{"compound": "Pb2SnSiAs4", "space_group": "I-4, no. 82", "method": "DFT-r2SCAN", "remark": "doubtful", "reciprocal of the direction-averaged inverse hole effective mass [m0]": 0.513}
{"compound": "EuFeCoP2", "space_group": "I-4m2, no. 119", "method": "MACE-MPA-0 (machine-learned potential)", "compression modulus [GPa]": 93}
{"compound": "TiNi", "space_group": "Pmma, no. 51", "system": "same cell size and shape as TiPd", "method": "DFT-HSE06", "remark": "without LO-TO splitting", "highest-frequency Γ mode without LO–TO splitting [cm⁻¹]": 189}
{"compound": "Ag3PO4", "space_group": "P-3m1, no. 164", "method": "HSE06+D3(BJ)", "theoretical bandgap energy [eV]": 1.4}
{"compound": "MgCaTe2", "space_group": "P4/mmm, no. 123", "method": "DFT-HSE06", "theoretical min. direct gap [eV]": 1.366}
{"compound": "Mn4Fe", "space_group": "I4/m, no. 87", "system": "at 6 gigapascals", "method": "DFT-r2SCAN", "remark": "doubtful: it relaxed to a cell whose proportions differ from the given one's by over 8%", "net spin moment [Bohr magnetons per atom]": 1.4}
{"compound": "BeCd3S2Se2", "space_group": "R3m", "method": "PET-MAD-S 1.6 (machine-learned potential)", "lowest zone-centre optic mode frequency (negative when imaginary) [cm⁻¹]": -209.3}
{"compound": "In3Ga2P4Sb", "space_group": "R3m, no. 160", "method": "DFT-PBEsol", "average volume per atom [Å³ per atom]": 25}
{"compound": "fcc Al", "system": "+1.12% [001]/[110] shear strain", "method": "DFT-PBEsol", "electron-phonon resistivity at 300 K [μΩ-cm]": 2, "experiment": "unstrained Al (Fm-3m): resistivity = 2.65 μΩ cm (293 K)"}
{"compound": "Zr2AuGa", "space_group": "Pmm2, no. 25", "method": "DFT-PBEsol", "E_form [eV atom⁻¹]": -0.5}
{"compound": "NiC2N2S2", "space_group": "P-1, no. 2", "method": "r2SCAN+rVV10", "E_form [eV atom⁻¹]": 0.1, "experiment": "NiC2N2S2 (C2/m): formation enthalpy = 22.8 kcal/mol (298 K)"}
{"compound": "ordered Ba0.5Sr0.5Au2", "space_group": "C2/m, no. 12", "method": "HISS", "theoretical bandgap energy [eV]": 0.0}